Within ωB97M-V//r²SCAN+rVV10, the reaction O-[C3H9Si]* + ZrCp(NMe2)3 → O-Zr(C5H5)(NMe2)2* + [C3H9Si]NMe2 (ZrCp(NMe2)3 = (cyclopentadienyl)tris(dimethylamido)zirconium) at a full inhibitor layer of (dimethylamino)trimethylsilane (bound by SiMe3(NMe2) + H* → SiC3H9* + C2H7N; 2.5 per nm²) on amorphous HfO$_2$ with 6.7 OH/nm² (1.19 nm² supercell) (remark: not checked against measurements; a spectator ligand has slipped on or left its metal; one patch of a glass that a learned potential made) is found to have an energy change of reaction from isolated reactants to adsorbed products of 0.67 eV.
Within r²SCAN+rVV10, the reaction [C2H3O2]* + MoCl5 → Cl* + [C2H3O2]MoCl4 at a full inhibitor layer of acetic acid (bound by AcOH + OH* → C2H3O2* + H2O; 3.4 per nm²), less one molecule per cell, on a-WO$_3$ with 4.1 OH/nm² (W native oxide model) (1.46 nm² supercell) (remark: not checked against measurements; one patch of a glass that a learned potential made) is found to have an energy change of reaction from isolated reactants to adsorbed products of -0.77 eV and an overall energy change of reaction from isolated reactants to isolated products of -0.09 eV.
Within RPBE//r²SCAN+rVV10, the reaction O-H* + CoCp(CO)2 → O-Co(CO)2* + CpH (CoCp(CO)2 = dicarbonyl(cyclopentadienyl)cobalt) on TiN(111) ending in a complete oxygen layer at the would-be nitrogen sites, with every third O atom bonded to H (0.93 nm² supercell) (remark: not checked against measurements) is found to have an overall energy change of reaction from isolated reactants to isolated products of 1.20 eV.
Within optB88-vdW//r²SCAN+rVV10, the reaction Ru(dmbd)(CO)3 → Ru(dmbd)(CO)2* + CO (Ru(dmbd)(CO)3 = tricarbonyl(2,3-dimethylbutadiene)ruthenium) on hydrogen-passivated Si$_{0.5}$Ge$_{0.5}$(100)-(2×1) surface with a single H on every dimer atom (1.22 nm² supercell) (remark: not checked against measurements; one random arrangement of the alloy) is found to have an energy change of reaction from isolated reactants to adsorbed products of 0.11 eV, an overall energy change of reaction from isolated reactants to isolated products of 0.29 eV and an energy required to desorb the gaseous product of 0.18 eV.
Within HSE06-D3(BJ)//r²SCAN+rVV10, the reaction Mo(PhEt)2 → Mo(PhEt)* + PhEt (with further changes of bonds; Mo(PhEt)2 = bis(ethylbenzene)molybdenum) on amorphous SiO$_2$ dried to 1.4 free OH per nm², with strained Si atoms exposed (1.45 nm² supercell) (remark: not checked against measurements; one patch of a glass that a learned potential made; other bonds change too; the slab has a lower form) is found to have an energy change of reaction from isolated reactants to adsorbed products of -0.89 eV, an overall energy change of reaction from isolated reactants to isolated products of -0.10 eV and an energy required to desorb the gaseous product of 0.79 eV.
Within rev-vdW-DF2//r²SCAN+rVV10, the reaction Ru(tmm)(CO)3 → Ru(tmm)(CO)2* + CO (Ru(tmm)(CO)3 = tricarbonyl(trimethylenemethane)ruthenium) at a full inhibitor layer of butanethiol (bound by BuSH + OH* → C4H9S* + H2O; 5.7 per nm²), less one molecule per cell, on wurtzite CoO(0001) with 5.7 bridging OH per nm² (a model of cobalt's native oxide) (1.40 nm² cell) (remark: not checked against measurements; other bonds change too; this method nearly closes the oxide's gap) is found to have an energy change of reaction from isolated reactants to adsorbed products of 1.82 eV and an overall energy change of reaction from isolated reactants to isolated products of 2.01 eV.
The reaction [C5H14NSi]* + HfCp2Me2 → Me* + [C5H14NSi]Hf(C5H5)2Me* (HfCp2Me2 = bis(cyclopentadienyl)dimethylhafnium) at a full inhibitor layer of (dimethylamino)trimethylsilane (bound by SiMe3(NMe2) → SiC5H14N* + ½ H2; 1.9 per nm²), less one molecule per cell, on pristine Ru(0001) (1.57 nm² supercell) was studied in rev-vdW-DF2//r²SCAN+rVV10 (remark: not checked against measurements), where its energy change of reaction from isolated reactants to adsorbed products equals -0.17 eV.
Within r²SCAN+rVV10, the reaction HfCp2Me2 → HfC11H13* + CH3* (HfCp2Me2 = bis(cyclopentadienyl)dimethylhafnium) at a full inhibitor layer of 3-hexyne (bound by hexyne → C6H9* + ½ H2; 2.7 per nm²) on pristine Cu(111) (1.48 nm² supercell) (remark: not checked against measurements; a surface atom is drawn up, over an unknown barrier) is found to have an energy change of reaction from isolated reactants to adsorbed products of 2.74 eV.
Within r²SCAN+rVV10, the reaction Ru(cymene)(chd) → Ru(chd)* + cymene* (Ru(cymene)(chd) = (1,3-cyclohexadiene)(p-cymene)ruthenium) on pristine Mo(110) (1.12 nm² supercell) (remark: not checked against measurements) is found to have an energy of the adsorbed products relative to the separated reactants, with surface annealing of -3.39 eV.
Within r²SCAN+rVV10, the reaction F* + Hf(NEtMe)4 → NEtMe* + HfF(NEtMe)3 (Hf(NEtMe)4 = tetrakis(ethylmethylamido)hafnium) on amorphous Si$_3$N$_4$ surface with 4.3 F atoms and 4.3 NH groups per nm² (1.16 nm² supercell) (remark: not checked against measurements; its edge-sharing tetrahedra may be unusually reactive; one patch of a glass that a learned potential made; the slab has a lower form) is found to have an energy change of reaction from isolated reactants to adsorbed products of -1.37 eV, an overall energy change of reaction from isolated reactants to isolated products of -0.44 eV and an energy required to desorb the gaseous product of 0.93 eV.
The reaction MoO2(acac)2 → MoO2(acac)* + acac* (MoO2(acac)2 = bis(acetylacetonato)dioxomolybdenum) on hydroxylated m-ZrO$_2$(-111) with 4.5 bridging OH/nm² (1.33 nm² supercell) was studied in HSE06-D3(BJ)//r²SCAN+rVV10 (remark: not checked against measurements; other bonds change too), where its energy of the adsorbed products relative to the separated reactants, with surface annealing equals -3.51 eV.
Within rev-vdW-DF2//r²SCAN+rVV10, the reaction MoO2Cl2 → MoO2Cl2* (between the inhibitors) at a full inhibitor layer of butanethiol (bound by BuSH → C4H9S* + ½ H2; 6.1 per nm²), less one molecule per cell, on pristine W(110) (1.48 nm² supercell) (remark: not checked against measurements; its electronic state is in doubt; the inhibitors move aside, over an unknown barrier; the reference layer relaxed to a lower form) is found to have an energy change of reaction from isolated reactants to adsorbed products of -3.99 eV.
The reaction [C4H9S]* + MoCl5 → Cl* + [C4H9S]MoCl4 at a full inhibitor layer of butanethiol (bound by BuSH + OH* → C4H9S* + H2O; 5.8 per nm²), less one molecule per cell, on hexagonal La$_2$O$_3$(0001) surface with a hydroxyl density of 10.0 OH/nm² (1.20 nm² supercell) was studied in optB88-vdW//r²SCAN+rVV10 (remark: not checked against measurements; in the adsorbed product the ligand only bridges to the surface; other bonds change too; the slab has a lower form; the surface has many forms, and lower ones may exist), where its energy change of reaction from isolated reactants to adsorbed products equals -1.57 eV.
The reaction Si-H* + NiCp2 → Si-Ni(C5H5)* + CpH (NiCp2 = bis(cyclopentadienyl)nickel) on Si(100)-(2×1), with one H on each dimer atom (1.18 nm² cell) was studied in rev-vdW-DF2//r²SCAN+rVV10 (remark: not checked against measurements), where its energy change of reaction from isolated reactants to adsorbed products equals -0.36 eV and its overall energy change of reaction from isolated reactants to isolated products equals -0.45 eV.
Within HSE06-D3(BJ)//r²SCAN+rVV10, the reaction MoO2(acac)* + H2 → (MoO2(acac)·H2)* (with its H-H bond parted) on amorphous TiO2 with 4.1 OH per nm², carrying the product of O-H* + MoO2(acac)2 → O-MoO2(acac)* + Hacac (1.46 nm² cell) (remark: not checked against measurements; a structure isn't fully relaxed; one patch of a glass that a learned potential made; the precursor's own reaction is doubtful) is found to have an energy of the adsorbed products relative to the separated reactants, with surface annealing of -0.57 eV.
Within r²SCAN+rVV10, the reaction Hf(NMe2)4 → Hf(NMe2)3* + NMe2* (Hf(NMe2)4 = tetrakis(dimethylamido)hafnium) at a full inhibitor layer of bis(dimethylamino)dimethylsilane (bound by SiMe2(NMe2)2 + H* → SiC4H12N* + C2H7N; 2.0 per nm²), less one molecule per cell, on amorphous MoO$_3$ with an OH density of 4.1 nm⁻², as a model of native Mo oxide (1.46 nm² supercell) (remark: not checked against measurements; in the adsorbed product the ligand only bridges to the surface; one patch of a glass that a learned potential made) is found to have an energy change of reaction from isolated reactants to adsorbed products of -1.83 eV.
Within rev-vdW-DF2//r²SCAN+rVV10, the reaction Hf(NEtMe)4 → HfC9H24N3* + C3H8N* (Hf(NEtMe)4 = tetrakis(ethylmethylamido)hafnium) on clean (010) surface of orthorhombic NiSi (Pnma, b < a and b < c) (2.26 nm² supercell) (remark: not checked against measurements; the slab has a lower form) is found to have an energy change of reaction from isolated reactants to adsorbed products of -2.97 eV.
The reaction Ru(C5H5)Et(CO)* + H2 → RuH(C5H5)(CO)* + C2H6 on AlN(0001), with NH2 on three in four of the top Al atoms and NH3 on the rest, carrying the product of RuCpEt(CO)2 → Ru(C5H5)Et(CO)* + CO (1.00 nm² supercell) was studied in r²SCAN+rVV10 (remark: not checked against measurements; other bonds change too; the gaseous product is hardly bound there; the polar slab has an unscreened field; the precursor's own reaction is doubtful), where its energy change of reaction from isolated reactants to adsorbed products equals -0.57 eV.
The reaction [C4H9S]* + HfCl4 → Cl* + [C4H9S]HfCl3 at a full inhibitor layer of butanethiol (bound by BuSH + OH* → C4H9S* + H2O; 5.5 per nm²), less one molecule per cell, on hydroxylated wurtzite ZnO(0001), with 5.6 bridging OH per nm² (1.44 nm² cell) was studied in r²SCAN+rVV10 (remark: not checked against measurements; other bonds change too; the polar slab has an unscreened field), where its overall energy change of reaction from isolated reactants to isolated products equals 1.27 eV.
The reaction C2H3O2* + H2 → AcOH + H* at a full inhibitor layer of acetic acid (bound by AcOH → C2H3O2* + ½ H2; 5.2 per nm²) on pristine cubic TaN(100), distorted (1.54 nm² supercell) was studied in rev-vdW-DF2//r²SCAN+rVV10 (remark: r2SCAN+rVV10 missed its lab check on layers' densities and losses; a structure isn't fully relaxed; the ideal slab's distortion is peculiar to this cell), where its overall energy change of reaction from isolated reactants to isolated products equals 2.64 eV and its energy required to desorb the gaseous product equals 1.71 eV.
The reaction O-H* + Hf(OtBu)4 → O-Hf(OtBu)3* + tBuOH (Hf(OtBu)4 = tetrakis(tert-butoxo)hafnium) on 4H-SiC(0001) surface with one OH group bonded to each topmost Si (1.80 nm² supercell) was studied in HSE06-D3(BJ)//r²SCAN+rVV10 (remark: not checked against measurements; on the hexagonally stacked one of this polytype's two terraces; the gaseous product is hardly bound there), where its energy change of reaction from isolated reactants to adsorbed products equals -1.29 eV.